Q: What does r2SCAN give for the Ba3Se2Po (10-10) surface [P-3m1] (16.4 Å film)?
A: The EA is 2.45 eV.

Task: estimate the SOGGA result for the NaSO4 (001) surface [P-1] (17.3 Å film).
Answer: EA 2.73 eV

Task: estimate the PBEsol result for the K2ZrF6 (010) surface [C2/c] (11.4 Å film).
Answer: EA 1.34 eV

Q: What does HSEsol give for a freestanding sheet of YBiO2I2 [P4mm] (1 layer) (remark: doubtful)?
A: The EA is 4.19 eV.